diamond cubic Si in Fd-3m, Au on Si's site next to S on Si's site, charge 0, spin 1/2, about Cs symmetry, nucleus: S with 3 Si at 2.31 Å and 1 Au at 2.77 Å, part of the defect, 2.77 Å from the atom with the most spin
functional: r2SCAN on HSE06 geometries
remark: the isotropic part lacks core polarization
isotropic hyperfine parameter a for ³³S: -0.10 MHz
anisotropic ³³S hyperfine parameter b (A∥ = a + 2b): 0.56 MHz